Computed values

Calculations on 1T-LiTiS2 in P-3m1 with DFT (r2SCAN) yield a ⟨ε$_2$^inter⟩ (λ = 800–2500 nm) of 6.3, an average C$_{abs}$/V of a small sphere in water (λ = 700–1350 nm) of 14.4 μm² per μm³ and an average C$_{abs}$/V of a small sphere in water (λ = 400–700 nm) of 7.0 μm² per μm³.